Calculated properties

AlB2-type yttrium diboride (P6/mmm), (11-20)-oriented surface, 11.5 Å film by LDA+SOC → work function 3.19 eV
anti-CdI2-type tantalum hemicarbide by PBEsol → density of states within about 0.4 eV of the Fermi energy 0.300 states/eV per atom
Sb2Ge3O9 (P6_3/m), nanosheet, 2 layers by r2SCAN+D3(BJ) → cleavage energy 0.70 J/m²
Mg2CdHgTe4 (Pm), neutral Te-on-Hg antisite, 32-atom cell by HSEsol → calculated maximum gap around the Fermi energy 1.318 eV, calculated highest occupied to lowest unoccupied eigenvalue gap 1.318 eV